Computed values

Crystal & Case & Method & Result \\
\hline
gaseous RuBr2(CO) & name: dibromo(carbonyl)ruthenium & ωB97M-V//ωB97X-D3(BJ) & Br(4p) character of the hole left by vertical ionisation 54 %; Ru(4d) character of the hole left by vertical ionisation 40 %; RMS radius of the orbital vacated by vertical ionization 2.2 Å \\
gaseous SnClBr2 & name: dibromochlorotin & ωB97M-V//ωB97X-D3(BJ) & Br(4p) character of the hole left by vertical ionisation 34 %; Sn(5s) character of the hole left by vertical ionisation 26 %; Sn(5p) character of the hole left by vertical ionisation 24 %; Cl(3p) character of the hole left by vertical ionisation 13 %; RMS radius of the orbital vacated by vertical ionization 2.2 Å \\
gaseous LaBr3 & name: lanthanum tribromide & ωB97M-V//ωB97X-D3(BJ) & Br(4p) character of the hole left by vertical ionisation 97 %; RMS radius of the orbital vacated by vertical ionization 2.2 Å \\
gaseous BH2Br & name: bromoborane & ωB97M-V//ωB97X-D3(BJ) & Br(4p) character of the hole left by vertical ionisation 83 %; H(1s) character of the hole left by vertical ionisation 14 %; RMS radius of the orbital vacated by vertical ionization 1.6 Å \\
gaseous SiFBr & name: bromofluorosilylene & ωB97M-V//ωB97X-D3(BJ) & Br(4p) character of the hole left by vertical ionisation 36 %; Si(3s) character of the hole left by vertical ionisation 34 %; Si(3p) character of the hole left by vertical ionisation 21 %; F(2p) character of the hole left by vertical ionisation 6 %; RMS radius of the orbital vacated by vertical ionization 1.9 Å \\